Computed values

According to PBEsol, Tl3YAc2Te6 (C2/m) (+1% biaxial strain parallel to (010)) has an energy difference ΔE with respect to the unstrained lattice of 1.342 meV atom⁻¹ and an average in-plane stress (tensile positive) of 0.579 GPa.
At the PBEsol level, tetragonal SiS2 (I-42d) (+1.6% biaxial strain in the (110) plane) shows an energy difference ΔE with respect to the unstrained lattice of 1.733 meV atom⁻¹ and an average in-plane stress (tensile positive) of 0.855 GPa.
At the r2SCAN level, HgBa2O2Br2 (C2/m) (+1.2% [001] uniaxial strain) shows an energy difference ΔE with respect to the unstrained lattice of 0.494 meV atom⁻¹ and a σ_uniaxial (tensile > 0) of 0.491 GPa.
At the r2SCAN level, SnZnCu2S3Se (P1) (+2% [010] uniaxial strain, lateral dimensions fixed) shows an energy difference ΔE with respect to the unstrained lattice of 2.516 meV atom⁻¹ and a σ_uniaxial (tensile > 0) of 1.914 GPa.
At the r2SCAN level, BaCaZnTe3 (Cmcm) (+4.5% shear strain between [001] and [100]) shows an energy difference ΔE with respect to the unstrained lattice of 4.247 meV atom⁻¹ and a shearing stress (τ) of 0.895 GPa.
According to PET-MAD-S 1.6 (machine-learned potential), GaRuSr2 (R3m) (biaxially strained by +1.5% in the (0001) plane, cell otherwise fixed) has an energy difference ΔE with respect to the unstrained lattice of 5.283 meV atom⁻¹ and an average in-plane stress (tensile positive) of 1.646 GPa.
According to rigid-ion Morse (force field), Cu2SrO2 (I41/amd) (+1.6% [110] uniaxial strain, lateral dimensions fixed) (remark: doubtful: it relaxed to a cell whose proportions differ from the given one's by over 8%) has an energy difference ΔE with respect to the unstrained lattice of 0.793 meV atom⁻¹ and a σ_uniaxial (tensile > 0) of 1.149 GPa.
At the rVV10 level, Pb3CdSSe3 (Imm2) (+0.5% biaxial strain in the (001) plane) shows an energy difference ΔE with respect to the unstrained lattice of 0.543 meV atom⁻¹ and an average in-plane stress (tensile positive) of 0.614 GPa.
According to r2SCAN, NbLa2LiO6 (P21/c) (-1% biaxial strain parallel to (001)) has an energy difference ΔE with respect to the unstrained lattice of 1.346 meV atom⁻¹ and an average in-plane stress (tensile positive) of -1.706 GPa.
At the r²SCAN+D3(BJ) level, AgBS2 (C2/c) (-2% biaxial strain in the (001) plane) (remark: doubtful: it relaxed to a cell whose proportions differ from the given one's by over 8%) shows an energy difference ΔE with respect to the unstrained lattice of 4.589 meV atom⁻¹ and an average in-plane stress (tensile positive) of -2.031 GPa.
At the r2SCAN level, SiGeO4 (Cc) (biaxially strained by +1.6% in the (001) plane, cell otherwise fixed) shows an energy difference ΔE with respect to the unstrained lattice of 1.719 meV atom⁻¹ and an average in-plane stress (tensile positive) of 1.086 GPa.
According to MACE-MPA-0 (machine-learned potential), NaCl-type cadmium sulphide (+2% biaxial strain parallel to (111)) has an energy difference ΔE with respect to the unstrained lattice of 5.767 meV atom⁻¹ and an average in-plane stress (tensile positive) of 2.167 GPa.
At the r²SCAN+D3(BJ) level, GaIn3Se3S (Cm) (+1.5% [001] uniaxial strain) shows an energy difference ΔE with respect to the unstrained lattice of 1.308 meV atom⁻¹ and a σ_uniaxial (tensile > 0) of 1.018 GPa.
At the PET-OMat-S (machine-learned potential) level, ZrAuAl (F-43m) (+2% biaxial strain in the (001) plane, other dimensions held) shows an energy difference ΔE with respect to the unstrained lattice of 12.81 meV atom⁻¹ and an average in-plane stress (tensile positive) of 4.678 GPa.
At the PBEsol level, zincblende boron phosphide (+1% [110] uniaxial strain) shows an energy difference ΔE with respect to the unstrained lattice of 1.330 meV atom⁻¹ and a σ_uniaxial (tensile > 0) of 3.716 GPa.
According to mBEEF, rhombohedral potassium niobium oxide (under +3% shear between [11-20] and [1-100]) has an energy difference ΔE with respect to the unstrained lattice of 2.380 meV atom⁻¹ and a shearing stress (τ) of 1.903 GPa.
According to PBEsol, Ca3BaGe8 (R32) (-4.5% [0001] uniaxial strain) has an energy difference ΔE with respect to the unstrained lattice of 13.18 meV atom⁻¹ and a σ_uniaxial (tensile > 0) of -3.955 GPa.
According to r²SCAN+SOC, PtLaSi (I41md) (-1.5% biaxial strain parallel to (001)) (remark: doubtful) has an energy difference ΔE with respect to the unstrained lattice of 5.078 meV atom⁻¹.
According to MS0, AGSe (P-4m2) (+1.6% [110] uniaxial strain) has an energy difference ΔE with respect to the unstrained lattice of -0.251 meV atom⁻¹ and a σ_uniaxial (tensile > 0) of 0.531 GPa.
At the SCAN+rVV10 level, AgAuCl6 (P312) (under +3.38% shear between [0001] and [1-100]) shows an energy difference ΔE with respect to the unstrained lattice of 0.866 meV atom⁻¹ and a shearing stress (τ) of 0.344 GPa.
According to PET-OMat-S (machine-learned potential), Zn3Mg4O7 (I4/mmm) (-4.5% biaxial strain parallel to (001)) has an energy difference ΔE with respect to the unstrained lattice of 38.71 meV atom⁻¹ and an average in-plane stress (tensile positive) of -15.42 GPa.
According to r2SCAN, Nb2SrBa3O9 (P-3m1) (+3% [11-20] uniaxial strain) has an energy difference ΔE with respect to the unstrained lattice of 6.461 meV atom⁻¹ and a σ_uniaxial (tensile > 0) of 4.365 GPa.
According to r2SCAN, Al2BeTe3Se (P1) (-3% [100] uniaxial strain) has an energy difference ΔE with respect to the unstrained lattice of 3.306 meV atom⁻¹ and a σ_uniaxial (tensile > 0) of -1.241 GPa.
At the LDA level, InCd2CuSe4 (Cm) (+2% biaxial strain parallel to (010)) shows an energy difference ΔE with respect to the unstrained lattice of 5.865 meV atom⁻¹ and an average in-plane stress (tensile positive) of 1.840 GPa.